* clean (110) facet of W, reaction HfCl4 → HfCl3* + Cl* at a full inhibitor layer of methanesulfonic acid (bound by MeSO3H → CH3SO3* + ½ H2; 6.1 per nm²), A = 1.48 nm² per cell: r2SCAN+rVV10 (remark: not checked against measurements; a product has no bond to the surface, and might desorb; includes a rearrangement of the surface; the inhibitors move aside, over an unknown barrier) ΔE_rxn (separated reactants → adsorbed products) -1.20 eV
* CH₃-terminated α-cristobalite SiO₂(101) (4.9 Si-CH₃/nm²), surface O atom (bonded to 2 Si; 2.4 Å below the surface's top heavy atom; one of 8 alike): r2SCAN+rVV10 d_min(O–Si) 1.62 Å, largest bonded O–Si distance 1.63 Å
* gaseous HfF(NMe2)3, name: tris(dimethylamido)fluorohafnium: binary-encounter-Bethe (BEB) theory on Hartree-Fock orbitals with an ωB97M-V threshold (remark: not checked against measurements; Hartree-Fock's electronic state may differ from DFT's) electron-impact ionization rate constant (Maxwellian EEDF, T_e = 2 eV) 7.7e-16 m³/s, electron-impact ionization rate constant (Maxwellian EEDF, T_e = 3 eV) 5.4e-15 m³/s, electron-impact ionization rate constant (Maxwellian EEDF, T_e = 5 eV) 3.3e-14 m³/s, electron-impact ionization rate constant (Maxwellian EEDF, T_e = 10 eV) 1.8e-13 m³/s
* amorphous Si₃N₄ with surface densities of 4.3 NH₂ and 4.3 NH per nm², reaction N-H* + Ru(PhEt)(Et-chd) → N-Ru(Et-chd)(PhEt·H)* (Ru(PhEt)(Et-chd) = (1-ethyl-1,4-cyclohexadiene)(ethylbenzene)ruthenium) at a full inhibitor layer of acetic acid (bound by AcOH + NH2* → C2H3O2* + NH3; 4.3 per nm²), less one molecule per cell,, A = 1.16 nm² per cell: optB88-vdW//r2SCAN+rVV10 (remark: not checked against measurements; a spectator ligand has slipped on or left its metal; an unconfirmed saddle; crowded by its periodic images; its edge-sharing tetrahedra may be unusually reactive; one patch of a glass that a learned potential made; the slab has a lower form) energy barrier with respect to the adsorbed state 2.63 eV